DFT results

At the transition-state theory on ωB97M-V//r²SCAN+rVV10 level, the reaction O-[C3H9Si]* + HfCp(NMe2)3 → O-Hf(C5H5)(NMe2)2* + [C3H9Si]NMe2 (HfCp(NMe2)3 = (cyclopentadienyl)tris(dimethylamido)hafnium) at a full inhibitor layer of (dimethylamino)trimethylsilane (bound by SiMe3(NMe2) + H* → SiC3H9* + C2H7N; 2.8 per nm²), less one molecule per cell, on non-crystalline SiO2 with 4.1 surface OH groups per square nanometer (lateral cell area 1.45 nm², under 10 Pa of gas) (remark: not checked against measurements; one patch of a glass that a learned potential made; the slab has a lower form; with estimated vibrations) shows a common logarithm of the net per-site reaction rate in s⁻¹ at 150 °C, competition from other reactions ignored of -23.4, a common logarithm of the net per-site reaction rate in s⁻¹ at 250 °C, competition from other reactions ignored of -19.7 and a common logarithm of the net per-site reaction rate in s⁻¹ at 350 °C, competition from other reactions ignored of -17.1.